With hybrid DFT (HSE06), we obtain for the (110) surface of Ti4Ga5Sn (P4/m) (13.4 Å film) a theoretical VBM–CBM gap of 0.0 eV.
With r2SCAN-L, we obtain for the potassium tantalum niobium oxide K2TaNbO6 (I4mm, No. 107) a theoretical VBM–CBM gap of 2.0 eV. Measurements on KTa0.5Nb0.5O3 (alloy) find a band gap of 3.6 eV.
Calculations on a rhodium substitutional on nickel (Rh_Ni) in nickel boride Ni2B (I4/mcm, No. 140) (1/16 substitution) with DFT (PBEsol) yield a density of states within about 0.4 eV of the Fermi energy of 0.669 states/eV per atom.
With PBEsol+DMFT, we obtain for Fe6Pt5Ni intermetallic (Immm, No. 71) a long-time d-shell moment in the paramagnet (maximum over sites) of 2.634 μ_B and a largest unscreened (instantaneous) d-shell local moment of 2.846 μ_B.